{"compound": "bare Cu(111)", "system": "reaction HfCp(NMe2)3 → Hf(C5H5)(NMe2)2* + NMe2* (HfCp(NMe2)3 = (cyclopentadienyl)tris(dimethylamido)hafnium) at a full inhibitor layer of isopropanol (bound by iPrOH → C3H7O* + ½ H2; 3.4 per nm²), less one molecule per cell,, 1.48 nm² cell", "method": "r2SCAN+rVV10", "remark": "the inhibitors move aside, over an unknown barrier", "q_Bader of the reacting Cu atom at the transition state [e]": 0.22, "q_Bader of the reacting Hf atom at the transition state [e]": 2.24, "q_Bader of the reacting N atom at the transition state [e]": -1.10}